We ran r²SCAN on TiP2O7 (Pa-3) and found that its modulus of elasticity in shear is 58 GPa and its Young's modulus E is 152 GPa.